Calculated properties

Task: estimate the HSE06 result for triclinic C$_6$H$_8$Cu$_2$Mo$_3$N$_6$O$_{10}$ [P-1].
Answer: theoretical E$_g$ (direct) 2.71 eV and theoretical E$_g$^SOC 2.68 eV